BaGa3Ru (space group I4mm) was studied in optB88-vdW, where its mean density of states in a window of roughly ±0.2 eV centred on E_F equals 0.621 states/eV per atom.

Within PBEsol, Hf2AlSi2 (space group Immm) is found to have a mean density of states in a window of roughly ±0.2 eV centred on E_F of 0.402 states/eV per atom, a Hill shear modulus of 86.83 GPa, a Hill Young's modulus E_H of 217.6 GPa, a polarization-averaged intraband plasma energy of 4.365 eV, a (ρλ)_avg over directions of 15.42 10⁻¹⁶ Ω m² and a polycrystalline Poisson's ratio ν (Hill average) of 0.253.

Cu3Au-type Cu3Pt (+2.4% biaxial strain in (001), no Poisson relaxation) was studied in r2SCAN-L, where its mean density of states in a window of roughly ±0.2 eV centred on E_F equals 0.459 states/eV per atom, its mean carrier speed at the Fermi energy equals 5.814 10⁵ m/s, its strain energy per atom equals 14.48 meV/atom and its mean in-plane stress (negative in compression) equals 7.230 GPa.

GeSn9 (space group R3m) (+3% biaxial strain in the (0001) plane, other dimensions held) was studied in PBEsol, where its mean density of states in a window of roughly ±0.2 eV centred on E_F equals 0.118 states/eV per atom, its strain energy per atom equals 18.35 meV/atom and its mean in-plane stress (negative in compression) equals 2.662 GPa.

Within PBEsol, CSiZr2 (space group Pmn21) is found to have a mean density of states in a window of roughly ±0.2 eV centred on E_F of 0.333 states/eV per atom.

Within HISS, Ag3Pt (space group Pm-3m) (uniaxially strained by -1% along [001]) is found to have a mean density of states in a window of roughly ±0.2 eV centred on E_F of 0.234 states/eV per atom, a mean carrier speed at the Fermi energy of 11.89 10⁵ m/s, a strain energy per atom of 0.070 meV/atom and a σ (uniaxial, tension positive) of -0.376 GPa.

Hf2N3V (space group Immm) was studied in r2SCAN, where its mean density of states in a window of roughly ±0.2 eV centred on E_F equals 0.184 states/eV per atom, its DOS spin polarization near E_F equals -19.62 % and its largest atomic spin magnetic moment equals 1.984 μB.

Within rVV10, Nb3Se2Ta (space group P4mm) ((001)-plane biaxial strain: -1.5%) is found to have a mean density of states in a window of roughly ±0.2 eV centred on E_F of 0.754 states/eV per atom, a strain energy per atom of 8.578 meV/atom and a mean in-plane stress (negative in compression) of -4.406 GPa.

L12 MnPt3 (space group Pm-3m) was studied in PBEsol+SOC, where its mean density of states in a window of roughly ±0.2 eV centred on E_F equals 0.860 states/eV per atom, its largest atomic spin magnetic moment equals 3.698 μB and its magnitude of the largest atomic orbital magnetic moment equals 0.018 μB. When MnPt3 (Pm-3m) is measured, the ordered moment is 3.6 μB (Cu3Au type, for Mn, 77 K, atomically ordered).

Within PBEsol, CuHf3Ir2 (space group P4/mmm) is found to have a mean density of states in a window of roughly ±0.2 eV centred on E_F of 0.636 states/eV per atom.

Within AM05, AlO3Sr (space group Pm-3m) (+3% shear deformation between [110] and [001]) is found to have a mean density of states in a window of roughly ±0.2 eV centred on E_F of 0.746 states/eV per atom, a strain energy per atom of 2.037 meV/atom and a τ of 2.076 GPa.

Within LDA, CuMo2Rh (space group Pmmm) (fixed Mo2RhPt cell) is found to have a mean density of states in a window of roughly ±0.2 eV centred on E_F of 0.713 states/eV per atom and a mean carrier speed at the Fermi energy of 4.268 10⁵ m/s.

Si3Sn (space group Pmma) was studied in optB86b-vdW, where its mean density of states in a window of roughly ±0.2 eV centred on E_F equals 0.117 states/eV per atom.

Hg2SeTe (space group R3m) was studied in LDA (VWN), where its mean density of states in a window of roughly ±0.2 eV centred on E_F equals 0.501 states/eV per atom and its mean carrier speed at the Fermi energy equals 4.972 10⁵ m/s.

N2Zr3 (space group R-3m) was studied in OFR2, where its mean density of states in a window of roughly ±0.2 eV centred on E_F equals 0.478 states/eV per atom.

CaCuPtSr (space group F-43m) was studied in HISS+SOC, where its mean density of states in a window of roughly ±0.2 eV centred on E_F equals 0.423 states/eV per atom and its mean carrier speed at the Fermi energy equals 6.672 10⁵ m/s.